First-principles data

BiGaO3 (R3c, rhombohedral), (10-14) surface plane; r2SCAN+rVV10; specific surface energy 1.24 J/m^2
KRuO4 (I41/a); DFT (r2SCAN); elastic shear modulus 12 GPa; Young's modulus of elasticity 31 GPa
half-Heusler CePdBi, (100) surface plane; r2SCAN+rVV10 (remark: may be polar); specific surface energy 1.10 J/m^2
Sc2S3 (Fddd, orthorhombic), carriers: holes, level: amset, length: 16, thickness: 5, oxide: 1, gates: 2, supply: 0.7, off: -8; DEVSIM, from AMSET on r2SCAN's bands; p-channel ION 483 μA/μm
Ca2Ga3 (Fdd2, orthorhombic), (311) surface plane; DFT (r2SCAN); specific surface energy 0.86 J/m^2
CaSiP2 (P41212, tetragonal); a learned potential, harmonic, on a structure that the potential relaxed and DFT didn't; lowest Γ-point optical phonon frequency from a machine-learned potential (negative if imaginary) 39 cm^-1; maximum phonon frequency at Γ from a machine-learned interatomic potential (no NAC) 531 cm^-1; lowest phonon frequency at cell-doubling wavevectors from a machine-learning potential (negative if imaginary) 23 cm^-1; imaginary soft-mode frequency from an ML potential (most negative value, 0 if none) 0 cm^-1; highest phonon wavenumber calculated with a machine-learning force field 533 cm^-1; mean phonon frequency ⟨ω⟩ (MLIP) 266 cm^-1
Mg3ZnS4 (Pmn21, orthorhombic); r2SCAN+rVV10; bulk modulus K 65 GPa
Ta (Im-3m, cubic); DFT (r2SCAN); elongation ratio of the Wulff shape 1; flatness of the Wulff polyhedron 1; Wulff area fraction of the main facet family 55 %; weighted surface energy of the Wulff shape 2.66 J/m^2; E_f of a 5 nm nanoparticle 0.372 eV per atom; degree of sphericity of the equilibrium crystal habit 0.97; vs observed: mean surface energy 2.5 J/m² (solid-vapor, at the melting point)
CuPd5Se8 (F-43m, cubic), (310) surface plane; DFT (r2SCAN); specific surface energy 0.57 J/m^2
La7InAl7HfO24 (Cm, monoclinic); r2SCANh; cell volume per atom 11.2 Å^3/atom
zinc-blende InP (F-43m); DD-RSH-CAM with spin-orbit coupling; theoretical minimum direct energy gap less the fundamental gap with the dielectric-dependent range-separated hybrid DD-RSH-CAM 0.00 eV
Fe2Co13 (P-1, triclinic), (-113) surface plane; DFT (r2SCAN); specific surface energy 2.43 J/m^2
LuCoO3 perovskite (Pnma); DFT (r2SCAN); calculated density 9.44 g/cc; energy relative to competing phases 19 meV per atom; cohesive energy of the solid 6.10 eV per atom
AgZn2InTe4 (I-42m, tetragonal); DFT (r2SCAN); r2SCAN high-frequency relative permittivity 8.69
FeNb2O6 (Pbcn, orthorhombic); hybrid DFT (HSE06); theoretical minimum direct band gap 2.39 eV; calculated density 5.43 g/cc; energy relative to competing phases -35 meV per atom; vs observed: band gap 2.08 eV (columbite, Fe2+ to Nb5+ charge transfer)
beta-PbO (Pbcm); r2SCAN+rVV10; interlayer slip barrier per unit area 5.25 meV/Å^2; sliding barrier ΔE_slide (larger value if there are two inequivalent gaps) 5.25 meV/Å^2